When a neutral Te-site vacancy (V_Te) in InNi₂Te (Pbcm) (periodic cell with 32 atoms) is calculated with DFT (r2SCAN), the mean outward displacement of first-shell atoms from the defect site is 0.112 Å and the maximum atomic displacement in the host lattice is 0.215 Å. We ran DFT (r2SCAN) on a neutral vanadium-site vacancy (v_V) in RhSbV (F4̄3m) (periodic cell with 24 atoms) (remark: doubtful) and found that its mean outward displacement of first-shell atoms from the defect site is 0.143 Å and its maximum atomic displacement in the host lattice is 0.143 Å. When a neutral Ba vacancy (6-fold site) in Ba2Ta2O7 (Cmcm) (44-atom cell) is calculated with DFT (r2SCAN), the mean outward displacement of first-shell atoms from the defect site is 0.019 Å and the maximum atomic displacement in the host lattice is 0.137 Å. We ran DFT (r2SCAN) on a neutral Ti-site vacancy (V_Ti) (next to 6 Al and 6 Ti) in AlTi₂ (P6̄2m) (periodic cell with 36 atoms) and found that its mean outward displacement of first-shell atoms from the defect site is 0.005 Å and its maximum atomic displacement in the host lattice is 0.064 Å. When a neutral N-site vacancy (V_N) in AgCNO (Cmcm) (periodic cell with 32 atoms) is calculated with r2SCAN+D3(BJ), the mean outward displacement of first-shell atoms from the defect site is -0.619 Å and the maximum atomic displacement in the host lattice is 1.576 Å. When a neutral Al-on-Y antisite (Al_Y) in Al₅RhY (P4/mmm) (periodic cell with 56 atoms) is calculated with DFT (r2SCAN), the mean outward displacement of first-shell atoms from the defect site is -0.074 Å and the maximum atomic displacement in the host lattice is 0.088 Å. We ran DFT (r2SCAN) on a neutral Cu-on-Pt antisite (Cu_Pt) (next to 3 Au, 6 Cu and 3 Pt) in Au₂Cu₄Pt₃ (C2/m) (periodic cell with 36 atoms) and found that its mean outward displacement of first-shell atoms from the defect site is -0.032 Å and its maximum atomic displacement in the host lattice is 0.105 Å. When a neutral Pt-on-V antisite in V2FePt6 (P-62m) (27-atom cell) is calculated with DFT (PBEsol) (remark: not the ground state), the mean outward displacement of first-shell atoms from the defect site is 0.048 Å and the maximum atomic displacement in the host lattice is 0.075 Å. We ran DFT (r2SCAN) on a neutral K vacancy in RbKAgP (P21/m) (32-atom cell) and found that its mean outward displacement of first-shell atoms from the defect site is -0.053 Å and its maximum atomic displacement in the host lattice is 0.542 Å. We ran DFT (r2SCAN) on a neutral Rh-on-Pt antisite in Rh3Pt (P63/mmc) (24-atom cell) and found that its mean outward displacement of first-shell atoms from the defect site is -0.018 Å and its maximum atomic displacement in the host lattice is 0.022 Å. When a neutral Pt-site vacancy (V_Pt) (site 1 of 4) in Mn₂Pt₉W (P4/mmm) (periodic cell with 24 atoms) is calculated with DFT (r2SCAN), the mean outward displacement of first-shell atoms from the defect site is -0.061 Å and the maximum atomic displacement in the host lattice is 0.098 Å. We ran DFT (r2SCAN) on a neutral Zr-site vacancy (V_Zr) in GaIrZr₄ (P4/mcc) (periodic cell with 24 atoms) and found that its mean outward displacement of first-shell atoms from the defect site is -0.038 Å and its maximum atomic displacement in the host lattice is 0.753 Å. When a neutral Ag-on-Au antisite (Ag_Au) (site 7 of 7) in Ag₃Au₁₃ (Amm2) (periodic cell with 32 atoms) is calculated with DFT (r2SCAN), the mean outward displacement of first-shell atoms from the defect site is -0.006 Å and the maximum atomic displacement in the host lattice is 0.008 Å. When a neutral As vacancy in SrIr6SiAs3 (P-6m2) (33-atom cell) is calculated with DFT (r2SCAN), the mean outward displacement of first-shell atoms from the defect site is 0.011 Å and the maximum atomic displacement in the host lattice is 0.189 Å. When a neutral N-site vacancy (V_N) (site 1 of 4) in ordered Sc₀.₆₂₅In₀.₃₇₅N (Pmmm) (periodic cell with 32 atoms) is calculated with DFT (r2SCAN), the mean outward displacement of first-shell atoms from the defect site is 0.004 Å and the maximum atomic displacement in the host lattice is 0.118 Å. We ran DFT (r2SCAN) on a neutral Ge-site vacancy (V_Ge) in Ag₄Ge₂Sc₃ (P31m) (periodic cell with 27 atoms) and found that its mean outward displacement of first-shell atoms from the defect site is -0.044 Å and its maximum atomic displacement in the host lattice is 0.289 Å. When a neutral Sb-on-As antisite (site 5 of 5) in InAl5As5Sb (Cm) (36-atom cell) is calculated with DFT (r2SCAN), the mean outward displacement of first-shell atoms from the defect site is 0.137 Å and the maximum atomic displacement in the host lattice is 0.149 Å. We ran DFT (r2SCAN) on a neutral Ir-site vacancy (V_Ir) (next to 5 Ir and 7 Rh) in Ir₂Rh₃ (P1̄) (periodic cell with 30 atoms) and found that its mean outward displacement of first-shell atoms from the defect site is -0.035 Å and its maximum atomic displacement in the host lattice is 0.062 Å. We ran DFT (r2SCAN) on a neutral Hg-on-Te antisite (Hg_Te) (site 3 of 6) in CdHg₅Te₆ (P3m1) (periodic cell with 36 atoms) and found that its mean outward displacement of first-shell atoms from the defect site is 0.042 Å and its maximum atomic displacement in the host lattice is 0.241 Å. We ran DFT (r2SCAN) on a neutral Cu vacancy (site 3 of 5) in Pt4NiCu11 (Fmmm) (32-atom cell) and found that its mean outward displacement of first-shell atoms from the defect site is -0.026 Å and its maximum atomic displacement in the host lattice is 0.048 Å. When a neutral P-site vacancy (V_P) (site 1 of 7) in ordered Ta₀.₂₅Nb₀.₇₅As₀.₁₂₅P₀.₈₇₅ (Pm) (periodic cell with 32 atoms) is calculated with DFT (r2SCAN), the mean outward displacement of first-shell atoms from the defect site is 0.022 Å and the maximum atomic displacement in the host lattice is 0.064 Å. When a neutral V vacancy (next to 8 Ru and 6 V) in V5Ru6Si (Cmmm) (36-atom cell) is calculated with DFT (r2SCAN), the mean outward displacement of first-shell atoms from the defect site is -0.049 Å and the maximum atomic displacement in the host lattice is 0.111 Å. When a neutral W-site vacancy (V_W) in RuTa₂W (Fm3̄m) (periodic cell with 32 atoms) is calculated with DFT (r2SCAN), the mean outward displacement of first-shell atoms from the defect site is -0.049 Å and the maximum atomic displacement in the host lattice is 0.049 Å. We ran r2SCAN+D3(BJ) on a neutral Br vacancy (site 1 of 2) in SbBrCl3 (P1) (30-atom cell) and found that its mean outward displacement of first-shell atoms from the defect site is 0.266 Å and its maximum atomic displacement in the host lattice is 0.676 Å. When a neutral Cu-site vacancy (V_Cu) in AlCu₃ (P6₃/mmc) (periodic cell with 24 atoms) is calculated with DFT (r2SCAN), the mean outward displacement of first-shell atoms from the defect site is -0.020 Å and the maximum atomic displacement in the host lattice is 0.077 Å. When a neutral Bi-site vacancy (V_Bi) (next to 1 As and 6 S) in AsBi₃S₃ (P2₁/m) (periodic cell with 28 atoms) is calculated with DFT (r2SCAN), the mean outward displacement of first-shell atoms from the defect site is 0.072 Å and the maximum atomic displacement in the host lattice is 0.352 Å. We ran DFT (PBEsol) on a neutral Ca-site vacancy (V_Ca) in BiCaCu (Pnma) (periodic cell with 24 atoms) and found that its mean outward displacement of first-shell atoms from the defect site is -0.008 Å and its maximum atomic displacement in the host lattice is 0.256 Å. When a neutral Ag-site vacancy (V_Ag) in AgAu₅Ga (P4/mmm) (periodic cell with 28 atoms) is calculated with DFT (r2SCAN), the mean outward displacement of first-shell atoms from the defect site is -0.052 Å and the maximum atomic displacement in the host lattice is 0.053 Å. When a neutral W-site vacancy (V_W) (site 1 of 2) in Co₃Ru₃W₂ (P6̄m2) (periodic cell with 24 atoms) is calculated with DFT (r2SCAN), the mean outward displacement of first-shell atoms from the defect site is -0.038 Å and the maximum atomic displacement in the host lattice is 0.065 Å. When a neutral Ta-site vacancy (V_Ta) (site 1 of 3) in CrTa₇ (R3̄m) (periodic cell with 32 atoms) is calculated with DFT (r2SCAN), the mean outward displacement of first-shell atoms from the defect site is -0.057 Å and the maximum atomic displacement in the host lattice is 0.220 Å. We ran DFT (r2SCAN) on a neutral In-on-Al antisite (In_Al) in ordered In₀.₇₅Al₀.₂₅P₀.₅Sb₀.₅ (Fmm2) (periodic cell with 32 atoms) and found that its mean outward displacement of first-shell atoms from the defect site is 0.140 Å and its maximum atomic displacement in the host lattice is 0.148 Å. When a neutral Ca vacancy (12-fold site) in Li4Ca3Si2N6 (C2/m) (30-atom cell) is calculated with DFT (r2SCAN), the mean outward displacement of first-shell atoms from the defect site is -0.003 Å and the maximum atomic displacement in the host lattice is 0.268 Å.